{"compound": "tetragonal NdRu2P2", "space_group": "I4/mmm", "method": "MS-B86bl", "remark": "not the ground state", "density of electronic states g(E) within roughly 0.2 eV on either side of the Fermi level [states/eV per atom]": 1.325, "spin polarization near the Fermi level [%]": 71.62, "largest atomic spin magnetic moment [μ_B]": 2.950}
{"compound": "(11-20)-oriented rhombohedral Cd4ZnS4Se surface", "space_group": "R3m", "system": "6.1-Å-thick slab", "method": "r2SCAN+D4", "calculated VBM–CBM gap [eV]": 2.2}
{"compound": "rhombohedral Pd7Ag6", "space_group": "R-3m", "system": "neutral Ag-site vacancy (16-fold site), in the palladium-rich limit, using a cell of 52 atoms", "method": "DFT (r2SCAN)", "formation energy [eV]": 1.6}
{"compound": "rhombohedral Cu3P2O8", "space_group": "R3", "system": "Si substitutional on P (site 2 of 2), substitution level 1/4", "method": "DFT (r2SCAN)", "remark": "not the ground state", "substitution energy [eV]": 1.1}
{"compound": "Ag2CuSiS4", "space_group": "I-4", "system": "neutral Ag vacancy (site 1 of 2), 32-atom cell, from the pure elements", "method": "hybrid DFT (HSE06)", "remark": "doubtful: it includes the strain energy of another functional's geometry", "formation energy [eV]": 1.6}
{"compound": "(100)-oriented tetragonal SrHN surface", "space_group": "I4mm", "system": "9.4-Å-thick slab", "method": "optB88-vdW", "surface formation energy [J/m^2]": 1.0}
{"compound": "NiAs-type AlP", "space_group": "P63/mmc", "system": "Ru substituting for Al, 1 in 18", "method": "DFT-PBEsol", "substitution energy [eV]": 0.1}
{"compound": "monoclinic Lu2O3", "space_group": "C2/m", "system": "P substituting for O (site 2 of 5), 1 in 18", "method": "PBEsol+D3", "remark": "doubtful", "calculated max. energy gap near E_F [eV]": 1.599, "measured": "undoped Lu2O3 (Ia-3): band gap = 5.5 eV"}